Computed values

According to RPBE//r²SCAN+rVV10, the reaction O-H* + O-AlBr2* → (O)2AlBr* + HBr (later ligand exchange; following O-H* + AlBr3 → O-AlBr2* + HBr; the grafted Al is bonded to one O and two OH of the surface) on α-Al₂O₃(0001), hydroxylated, 15.3 bridging OH groups/nm² (surface cell area 1.37 nm²) (remark: not checked against measurements) has a reaction energy including product desorption of 0.25 eV, a pre-desorption reaction energy (to adsorbed products) of 0.16 eV and an energy of desorption of the gaseous product of 0.09 eV.

According to r²SCAN+rVV10//rev-vdW-DF2, the reaction TiCpCl3* → TiCl3* + (Cp)* on Si/Ti-terminated C54-TiSi2(131) (axes a < b < c) (remark: this method puts whole depositions too far uphill) has a reaction energy E_rxn, non-interacting separate adsorbates of -1.63 eV.

At the r²SCAN on r²SCAN+rVV10 geometries level, the reaction P-O + CH3OH → P-OCH3 + H-O of one molecule with one P-O bond in borophosphosilicate glass (Si₂₈B₆P₄O₇₅, B:P:Si = 3:2:14) (at one 1.57 Å bond selected for low product energy, attacked P coordinated by 4 O, leaving O by 1 P and 1 Si, P–O–Si angle 151°) (remark: the same calculation in r2SCAN+rVV10 missed its lab check on reaction energies; the glass is a bond-switching model) shows an E(product) − E(empty glass) − E(free molecule) of -0.44 eV.

According to HSE06-D3(BJ)//r²SCAN+rVV10, the reaction O-H* + O-Ta(NMe2)4* → (O)2Ta(NMe2)3* + HNMe2 (later ligand exchange; following O-H* + Ta(NMe2)5 → O-Ta(NMe2)4* + HNMe2; the grafted Ta is bonded to one O and one OH of the surface) on amorphous Ta₂O₅ with 4.7×10¹⁴ OH/cm² (surface cell area 1.27 nm²) (remark: not checked against measurements; one patch of a glass that a learned potential made) has a reaction energy including product desorption of 0.09 eV, a ΔEr at the best site identified, products at infinite separation of -0.16 eV, a pre-desorption reaction energy (to adsorbed products) of -0.92 eV and an energy of desorption of the gaseous product of 1.01 eV.

At the PBE0-D3(BJ) on r²SCAN+rVV10 geometries level, the reaction Si-O + HBr → Si-Br + H-O of one molecule with one Si-O bond in amorphous SiOCN containing 11 atomic percent hydrogen (modeled as Si₄₀O₄₀N₁₈C₁₀H₁₄) (for cleavage of one typical 1.61 Å bond between the Si under attack (bound to 2 O, 1 N, 1 C) and the departing O (bound to 2 Si, bond angle 152°)) (remark: the same calculation in r2SCAN+rVV10 missed its lab check on reaction energies; the glass is a bond-switching model; the attacked bond doesn't fully break) shows an E(product) − E(empty glass) − E(free molecule) of 1.38 eV.

According to RPBE//rev-vdW-DF2, H₂(ads) → 2 H(ads) on acac-covered Rh(211) (2.2 ligands nm⁻²) (1.78 nm² cell, acac: acetylacetonate) (remark: not checked against measurements; it may split as it lands) has a reaction energy E_rxn, non-interacting separate adsorbates of -0.44 eV.

At the RPBE//rev-vdW-DF2 level, the reaction AlH(Cp)* → Al(Cp)* + H* on Al/Ru-terminated RuAl(110) (remark: this method puts whole depositions too far uphill; an adsorbate's ring lies on the surface, and has nearly left its metal) shows a reaction energy E_rxn, non-interacting separate adsorbates of 0.11 eV.

At the optB88-vdW//rev-vdW-DF2 level, *CH₃CH₂I → *C₂H₅ + *I on N(CH₃)₂*-precovered Mo(110), 4.5 N(CH₃)₂* nm⁻² (1.12 nm² surface supercell) (remark: not checked against measurements; the program warned about an electronic state; the layer rearranges into a higher form than its reference, and a lower one may exist) shows a reaction energy E_rxn, non-interacting separate adsorbates of -1.53 eV.